{"formula": "Pb2ZrTiO6", "sg": "P4mm", "case": "-1% uniaxial strain along [001]", "xc": "DFT-PBE", "E(ε) − E(0) [meV per atom]": 0.186, "uniaxial tensile stress (negative in compression) [GPa]": -0.301}